## tetragonal Sc₃Cu₄ (I4/mmm)
r2SCAN+rVV10 results
remark: doubtful: it includes the strain energy of another functional's geometry
formation energy from the elements: -0.19 eV per atom

## Ti2Cu3Ga (Cmmm)
optB88-vdW results
remark: doubtful: it includes the strain energy of another functional's geometry
formation energy from the elements: -0.09 eV per atom

## orthorhombic Pd₂ZrPb₃ (Fmm2)
r²SCAN results
formation energy from the elements: -0.23 eV per atom

## tetragonal ordered Al₀.₈Ga₀.₂As (I4̄)
PET-OMat-S (machine-learned potential) results
formation energy from the elements: -0.45 eV per atom